Hf2Zr3BN4 (space group C2/m) was studied in AM05 (remark: doubtful: it includes the strain energy of another functional's geometry), where its mixing energy relative to Hf5BN4 and Zr5BN4 in the I4/m structure equals -0.241 meV atom⁻¹.

Ga substituting for Au in V4AuC3 (space group P63/mmc) (25% Ga) was studied in v2-sregTM, where its density of electronic states g(E) within roughly 0.4 eV on either side of the Fermi level equals 0.530 states/eV per atom.